DFT results

Within r2SCAN meta-GGA, B3 MgTe (remark: without LO-TO splitting) is found to have a maximum zone-center phonon frequency (no LO-TO splitting) of 239 cm-1. Experiment gives MgTe (phase not stated) a zone-centre TO phonon of 235 cm⁻¹ (300 K, Raman spectroscopy).
Within DFT-LDA, La4Ga2Si3Ge3 [C2, monoclinic] is found to have an electronic density of states near the Fermi level (within about 0.4 eV) of 0.432 states/eV per atom.
Y3Al [Pm-3m, cubic] was studied in HSE06 hybrid DFT (remark: doubtful: it includes the strain energy of another functional's geometry), where its formation energy per atom equals -0.19 eV atom⁻¹.
Within vdW-DF2, La2MnO4 [I4/mmm, tetragonal] (remark: not the ground state) is found to have a total magnetic moment per atom of 0.59 Bohr magnetons per atom.
Within r²SCAN+rVV10, ordered Sr0.75Ca0.25Br2 [I4/mmm, tetragonal] (uniaxial [001] strain of -1.5%) is found to have a strain energy per atom of 1.519 meV per atom and a σ (uniaxial, tension positive) of -1.019 GPa.
Within MS2, antiperovskite Mn3HgN (remark: not the ground state) is found to have an atomic volume of 13.0 Å^3/atom.
A15 Cr3Ge ((111) plane strained biaxially by -1.5%) was studied in DFT (PBEsol), where its electronic density of states near the Fermi level (within about 0.2 eV) equals 0.734 states/eV per atom, its strain energy per atom equals 7.858 meV per atom and its ⟨σ_∥⟩ (tension positive) equals -7.470 GPa.
NiTaF6 [Fm-3m, cubic] was studied in DFT (PBEsol), where its total magnetic moment per atom equals 0.13 Bohr magnetons per atom.
ordered Lu2Se2.5S0.5 [P-1, triclinic] was studied in DFT (PBEsol), where its D_calc equals 7.402 g cm⁻³, its average nearest-neighbour interatomic distance equals 2.711 Å, its unit cell dimension a equals 6.723 Å, its unit-cell parameter b equals 6.741 Å, its c equals 6.776 Å and its avg. NN distance at the Lu site (6 neighbors) equals 2.753 Å.
Within r2SCAN meta-GGA, Be2CdZn2S5 [R3m] (+3% biaxial strain in the (11-20) plane) is found to have a strain energy per atom of 15.70 meV per atom and a ⟨σ_∥⟩ (tension positive) of 4.375 GPa.
Within HSE06 hybrid DFT, anti-NiAs-type NbN (uniaxial [0001] strain of +0.8%) (remark: without LO-TO splitting) is found to have a maximum zone-center phonon frequency (no LO-TO splitting) of 685 cm-1.
Ra2ZrSnO6 [Fm-3m, cubic] was studied in DFT (PBEsol), where its theoretical energy gap equals 3.81 eV.
Sc3In3ZrSe8 [R-3m, rhombohedral] was studied in r2SCAN meta-GGA (remark: without LO-TO splitting), where its maximum zone-center phonon frequency (no LO-TO splitting) equals 270 cm-1.
Within HSE06 hybrid DFT, Ag2ZnSiS3Se [Cm] is found to have a formation energy per atom of -0.56 eV atom⁻¹.
Ca2BaTe3 [P-3m1, trigonal] was studied in DFT-LDA, where its theoretical direct band gap equals 1.921 eV.
Within r²SCAN+D3(BJ)-ATM, Y3Si2N3O4 [I-4m2] (on the lattice of La3Si2N3O4) is found to have a theoretical energy gap of 1.60 eV.